{"compound": "non-polar orthorhombic (Pbcn) HfO2 with La on 12.5% of the cation sites and compensating vacancies on 3.12% of the O sites", "system": "clamped to the polar phase's (001) plane at -2% biaxial strain, in its own lowest orientation, one quasi-random Hf28La4O62 cell", "method": "r²SCAN+rVV10", "remark": "not checked against measurements; the polar phase is strongly distorted", "relative energy with respect to the ferroelectric Pca2_1 film [meV per formula unit]": 25.3}
{"compound": "uncovered (111) face of aluminum", "system": "Cl atom (bonded to Al of the surface) of the adsorbed product of the step SiCl4 → SiCl3* + Cl*, coverage 0.91 per nm²", "method": "r²SCAN on r²SCAN+rVV10 geometries", "remark": "the product may have lower forms", "Bader atomic charge q(Cl) in the electronic ground state [e]": -0.82, "Q_Bader of Cl (final state, incl. core-hole charge) [e]": -0.09, "adsorbate Bader electron gain in the core-hole state (overstates charge transfer)": 0.35}
{"compound": "4H-SiC", "space_group": "P6₃mc", "system": "complex formed by an interstitial F atom and a vanadium-for-Si substitution, 4H polytype, charge +1, spin 1/2, on the quasi-cubic site of Si, about C1 symmetry, nucleus: C with 3 Si at 1.87 to 1.88 Å and 1 V at 1.91 Å, 1.91 Å from the atom with the most spin", "method": "DD-PBE0 on HSE06 geometries", "carbon-13 contact hyperfine coupling [MHz]": -13.9, "dipolar part of the ¹³C hyperfine interaction, (A∥ − A_iso)/2 [MHz]": -1.55, "net spin within the atom's Voronoi cell [electrons]": -0.034}
{"compound": "CoCp(CO)2 adsorbed on Co/Si-terminated CoSi(100) precovered with 1.9 (Cp) per nm²", "system": "1.56 nm² cell", "method": "optB88-vdW//rev-vdW-DF2", "remark": "the same calculation in rev-vdW-DF2 missed its lab check on clean surfaces; an adsorbed state may be short-lived", "E_ads (negative if bound) [eV]": -2.01, "change in adsorption energy relative to the clean surface (positive = weaker binding) [eV]": 0.26}
{"compound": "zinc-blende GaAs", "system": "vacancy–Sn defect pair (Vac_As–Sn_Ga), net spin 0 μB at charge 0 and 1 μB at charge -1", "method": "DD-r²SCAN", "remark": "the same atoms are lower as another defect", "charge-state transition level (0/−1) referenced to the VBM [eV]": 1.04, "charge-state transition level (0/−1) under the CBM [eV]": 0.30}
{"compound": "gas-phase dissociative ionization e⁻ + YPhCl2 → YCl2 + Ph⁺ + 2 e⁻", "method": "CCSD(T)//ωB97X-D3(BJ)", "remark": "not checked against measurements", "thermochemical reaction threshold ΔE(0 K) [eV]": 11.76}
{"compound": "B3 AlAs", "system": "vacancy–O defect pair (Vac_Al–O_As), charge -2, C3v symmetry, local vibrational mode: the highest of 4, 2-fold degenerate", "method": "r²SCAN", "harmonic ¹⁶O → ¹⁸O isotope shift for the defect O atom [cm-1]": -19.1}
{"compound": "amorphous InGaZnO_x (In/Ga/Zn molar ratio 2/3/1)", "system": "O vacancy with one H 6.0 Å away (charge 0; as H on metal; the missing O was bonded to 1 In and 2 Ga; the metals nearest to the vacant site are In at 2.0 Å, Zn at 2.2 Å, Ga at 2.5 Å, Ga at 3.0 Å and In at 3.1 Å)", "method": "LAK on r²SCAN geometries", "remark": "not checked against measurements; a learned potential made the glass; this form is never the stable one in HSE06", "standard deviation of the complete electron paramagnetic resonance line shape from hyperfine coupling to indium, gallium and hydrogen nuclei [mT]": 453.6, "root-mean-square width of the entire electron spin resonance spectrum arising from indium, gallium and hydrogen hyperfine interactions (neglecting the nucleus that broadens it most) [mT]": 21.8, "participation ratio P of the spin distribution (~170-atom cell, whole cell = 1)": 0.038}
{"compound": "hydroxylated m-HfO₂(-111) with terminal and bridging OH coverages of 2.3 and 2.3 nm⁻²", "system": "surface O atom (bonded to 2 Hf, and to Ir of the adsorbate; 0.7 Å below the adsorbate-free surface's top heavy atom) beside the adsorbed product of the step O-H* + Ir(acac)3 → O-Ir(acac)2* + Hacac, coverage 0.76 per nm²", "method": "HSE06 ΔSCF on r²SCAN+rVV10 geometries", "remark": "its lab check passed, but had no case like this; the product may have lower forms", "O 1s binding energy (referenced to the vacuum level of the adsorbate-free surface, calibrated to one measured line) [eV]": 534.86, "XPS chemical shift of O 1s from the substrate component [eV]": -0.33}
{"compound": "gaseous W(CO)4(NMe3)", "system": "name: tetracarbonyl(trimethylamine)tungsten", "method": "ωB97M-V without VV10//ωB97X-D3(BJ)", "permanent dipole moment (PDM) [D]": 8.90}
{"compound": "the gas-phase reaction RuCp2 + Si(NH2)4 → Ru(NH2)Cp + Si(NH2)3(cyclo[CHCHCHCHCH])", "system": "second reactant: a molecular model of an amino group; surface modeled: silicon nitride", "method": "ωB97X-D3(BJ)", "ΔZPVE (TS minus isolated reactants, singlet PES, step 1 of 2) [kJ/mol]": 4.8}
{"compound": "amorphous InGaZnO_x (In/Ga/Zn molar ratio 1/1/2)", "system": "In atom (with a share of the trapped electrons; neighbours O at 2.13, 2.18, 2.31, 2.39 and 2.46 Å; nearest metal Zn at 2.77 Å; 3.63 Å from the defect) at interstitial H (charge -1; as a hydroxyl; nearest metals Zn at 2.4 Å, Zn at 2.4 Å, Zn at 2.5 Å, Zn at 2.8 Å and In at 2.9 Å)", "method": "HSE06 ΔSCF on r²SCAN geometries", "remark": "not checked against measurements; a learned potential made the glass; it may ionize in a larger cell; metals trap two of the electrons, and in HSE06 such forms are almost never as stable as charge +1; includes a lasting rearrangement of the glass; without the cell's charged background, about 0.2 eV higher per unit of positive charge", "In 3d core-level binding energy shift relative to the In average in the defect-free film [eV]": -1.24}
{"compound": "uncovered (0001) face of ruthenium", "system": "band of the rock of CH3 bonded to C (the highest in wavenumber of 4 such; one mode per cell) at the reacting site after the step AlMe2(OiPr) → AlMe(OiPr)* + Me*, 1.0 nm² cell", "method": "r²SCAN+rVV10", "remark": "the product may have lower forms", "weight of the assigned motion in the band [%]": 70}
{"compound": "reaction CHC* → CH* + C* on Ru/Si-terminated CsCl-type RuSi(110) precovered with 14.4 Si per nm²", "system": "0.97 nm² cell", "method": "rev-vdW-DF2", "remark": "this method missed its lab check on clean surfaces' barriers; the surface itself rearranges", "change in apparent activation energy relative to the clean surface, both measured from the gas phase [eV]": 0.21}
{"compound": "a Si dangling bond (backed by two O and one Si) with added SH near the interface of SiO2 on Si0.75Ge0.25(110) strained to Si", "system": "1.4 Å into the amorphous SiO2 from interface 1", "method": "HSE06", "remark": "one site in one model; shallow levels aren't counted; a lower structure may be missing; its depth differs with its charge", "lowest-energy charge state over the entire Si₀.₇₅Ge₀.₂₅ bandgap [e]": 0.00}
{"compound": "amorphous In-Ga mixed oxide with a molar In-to-Ga ratio of 2:1", "system": "In atom (bonded to 6 O; 3.44 Å from the defect) at interstitial H (charge +1; as a hydroxyl; nearest metals In at 2.5 Å, In at 2.6 Å, Ga at 2.6 Å, In at 3.0 Å and In at 3.3 Å)", "method": "HSE06 on r²SCAN geometries", "remark": "such values missed their lab check, which had only other elements; a learned potential made the glass", "indium-115 quadrupolar coupling C_Q [MHz]": -409}
{"compound": "Si(111) with a monolayer of H (one on each outermost Si atom)", "system": "etch step (*Si)3Si• + IF5(g) → (*Si)3SiF + IF4(g) (the dangling bond taking F from IF5), 1.15 nm² cell", "method": "RPBE//r²SCAN+rVV10", "remark": "r2SCAN+rVV10 missed its lab check on barriers; semilocal DFT tends to lower or remove radicals' barriers", "forward barrier from the adsorbed state [eV]": 0.02, "ΔE‡ measured from the separated reactants [eV]": -0.01}
{"compound": "reaction Cu(acac)* → Cu* + acac* on Al/Cu-terminated η2-CuAl(001) (axes b < c < a)", "system": "acac: acetylacetonate", "method": "harmonic transition-state theory on optB88-vdW//rev-vdW-DF2", "remark": "the same calculation in rev-vdW-DF2 missed its lab check on barriers", "log10(k1/s⁻¹), forward step, T = 200 °C": 7.8, "log10(k1/s⁻¹), forward step, T = 300 °C": 9.1, "log10(k1/s⁻¹), forward step, T = 400 °C": 9.9, "log10 of the reverse rate constant in s⁻¹ at 300 °C, per site at unit coverages": 8.0}
{"compound": "ZnO(0001) (wurtzite, hydroxylated, 5.6 bridging OH/nm²)", "system": "surface Zn atom (bonded to 4 O, and to O of the adsorbate; 1.1 Å below the adsorbate-free surface's top heavy atom; one of 4 alike) beside reacted HCOOH (split into OH (on Zn) and CHO (on O and Zn)), coverage 0.92 per nm²", "method": "PBEsol ΔSCF on r²SCAN+rVV10 geometries", "remark": "the slab has an unscreened polarization field; the slab's own field lowers the top's lines by roughly 0.2 eV against the substrate's; its calibration, in a metal, may not carry over; other products may be lower", "Zn 2p3/2 binding energy (referenced to the vacuum level of the adsorbate-free surface, calibrated to one measured line) [eV]": 1024.15}
{"compound": "N-doped CdTe (F-43m, 4.5×10²⁰ cm⁻³, 3.12% of Te sites substituted)", "system": "periodic array of neutral dopants, at the undoped r2SCAN+rVV10 lattice, no spin-orbit coupling", "method": "r²SCAN", "remark": "the same calculation in HSE06 missed its lab check", "increase in the optical gap ΔEg,opt [eV]": 0.012, "hole Drude effective mass [m_0]": 0.655, "unscreened free-carrier plasma energy [eV]": 0.975}
{"compound": "clean (-111)-oriented monoclinic ZrO₂ surface", "system": "Zr atom (bonded to 4 N, and to 2 O of the surface) of intact adsorbed Zr(NEtMe)4, coverage 0.75 per nm²", "method": "r²SCAN+rVV10", "minimum bond distance r_min(Zr–N) [Å]": 2.08, "largest bond length d(Zr–N) [Å]": 2.33, "distance from Zr to the nearest surface O atom [Å]": 2.16, "length of the longest bond from zirconium to surface oxygen [Å]": 2.42, "vertical offset Δz from the highest non-H atom of the pre-adsorption surface [Å]": 1.7}
{"compound": "TiN(111) where the next N layer is entirely NH", "system": "reaction N-H* + Ti(OiPr)4 → N-Ti(OiPr)3* + iPrOH (first ligand exchange), 0.93 nm² cell", "method": "r²SCAN+rVV10", "remark": "this method missed its lab check on barriers; a higher saddle may lie on the way; crowded by its periodic images", "Ea (relative to the adsorbed state) [eV]": 0.76, "apparent barrier referenced to separated reactants [eV]": -0.50, "reverse reaction barrier relative to the adsorbed product state [eV]": 0.01}
{"compound": "a-InGaZnO₄ model prepared by cooling at 270 K/ps", "system": "O atom (neighbours Ga at 1.83 Å (which has 4 O), Ga at 1.84 Å (4 O), In at 2.17 Å (5 O)), defect-free, quenched sample 6, 1 eV broadening, energy scale calibrated to ZnO's measured peak", "method": "r²SCAN with a full core hole", "remark": "such values missed their lab check; a learned potential made the glass", "O K-edge onset energy (σ = 0.25 Mb) [eV]": 532.56, "intensity-weighted mean energy of the O K-edge absorption (528–548 eV) [eV]": 538.60, "O K-edge XAS peak position (1st of 2 peaks) [eV]": 534.5, "energy of the 2nd of 2 maxima in the oxygen K-edge X-ray absorption spectrum [eV]": 538.2}
{"compound": "reactant complex of the gas-phase abstraction Mo(PhEt)2 + H → Mo(cyclo[C(CH2CH2)CHCHCHCHCH])(PhEt) + H2", "system": "doublet; PhEt: ethylbenzene", "method": "ωB97X-D3(BJ)", "entropy relative to the separated reactants at 298 K and 1 bar [J/(mol K)]": -61.2}
{"compound": "reaction Rh(EtCp)(cod)* → Rh(EtCp)* + cod* on Rh(111) precovered with 5.7 NH per nm²", "system": "1.57 nm² cell, cod: 1,5-cyclooctadiene", "method": "harmonic transition-state theory on optB88-vdW//rev-vdW-DF2", "remark": "the same calculation in rev-vdW-DF2 missed its lab check on clean surfaces' barriers; the barrier may be too high, as the path starts above the reactants' lowest state; DFT didn't follow the whole path; may be too fast, as any rise to the separated fragments isn't counted", "log10(k1/s⁻¹), forward step, T = 200 °C": -13.1, "log10(k1/s⁻¹), forward step, T = 300 °C": -8.4, "log10(k1/s⁻¹), forward step, T = 400 °C": -5.2, "log10 of the reactive sticking probability at 300 °C, assuming no blocking by the layer": -16.3}
{"compound": "a-HfO₂ on a-SiO₂", "system": "Hf atom (bonded to 1 H at 1.90 Å and 6 O at 1.98 to 2.50 Å; bonded to the added H; 3.5 Å into the amorphous HfO2 from the interface) at interstitial H (charge -1; 2.9 Å into the amorphous HfO2 from the interface) in a stack", "method": "r²SCAN ΔSCF on HSE06 geometries", "remark": "atoms' shifts narrowly missed their lab check; one small model of the interface; includes a wider rearrangement of the stack; the frozen core made Hf's shifts 21% too large in test molecules", "XPS binding-energy shift of Hf 4f from the same atom's defect-free value [eV]": -0.46}
{"compound": "cubic ordered In₀.₂₅Al₀.₇₅P", "space_group": "P-43m", "system": "Pt-for-In substitution, an ordered alloy, with the pure elements as reservoirs", "method": "HSE06", "remark": "a hybrid suits this metal reservoir poorly; not checked against measurements", "defect formation enthalpy with the Fermi energy at midgap [eV]": 1.62, "most stable charge state with the Fermi level at midgap [e]": 0.00, "charge-state +2 formation energy (EF at the VB maximum) [eV]": 1.06, "charge-state +1 formation energy (EF at the VB maximum) [eV]": 1.07, "charge-state 0 formation energy (EF at the VB maximum) [eV]": 1.62, "charge-state -1 formation energy (EF at the VB maximum) [eV]": 2.97}
{"compound": "W", "space_group": "Im-3m", "system": "V on W's site at the ⟨100⟩ edge dislocation, Burgers vector ⟨100⟩, line along ⟨011⟩, glide plane (011), one defect per 8.9 Å of line", "method": "r²SCAN on PBEsol geometries", "remark": "this method missed its lab check", "dislocation binding energy Eb (Eb > 0 means attraction) [eV]": 0.62}
{"compound": "bare Re(0001)", "system": "ordered monolayer of the carboxylic acid C19H38O2 (R-COOH → RCOO* + ½ H2, R = octadecyl), 5.08 molecules per nm², 1 per cell", "method": "r²SCAN+rVV10 on rev-vdW-DF2 geometries", "remark": "not checked against measurements", "monolayer formation energy per molecule from the uncoated substrate and the vapor (negative values favorable) [eV]": -2.99, "surface work function prior to functionalisation [eV]": 5.17}
{"compound": "bare AlN(10-10)", "system": "surface Al atom (bonded to 3 N, and to N of the adsorbate; level with the adsorbate-free surface's top heavy atom; one of 3 alike) beside the adsorbed product of the step Ti(NMe2)4 → Ti(NMe2)3* + NMe2*, coverage 1.08 per nm²", "method": "r²SCAN+rVV10", "remark": "the product may have lower forms", "minimum bond distance r_min(Al–N) [Å]": 1.86, "largest bond length d(Al–N) [Å]": 1.90, "bond length between surface Al and adsorbate N [Å]": 1.91}
{"compound": "CH₂CH₂OH adsorbed on the (111) face of iridium already covered with 1.9 cyclopentadienyl ligands per square nanometer", "system": "1.61 nm² cell", "method": "rev-vdW-DF2", "remark": "this method missed its lab check on clean surfaces; the layer has a lower arrangement that the search missed; the clean surface's cell may differ in width", "change in adsorption energy relative to the clean surface (positive = weaker binding) [eV]": 0.21}
{"compound": "amorphous In-Zn mixed oxide with a molar In-to-Zn ratio of 1:5", "system": "Zn atom (bonded to 4 O at 1.88 to 1.97 Å), defect-free, quenched sample 4", "method": "LAK on r²SCAN geometries", "remark": "such values missed their lab check; a learned potential made the glass", "⁶⁷Zn NQCC (C_Q) [MHz]": -11.6}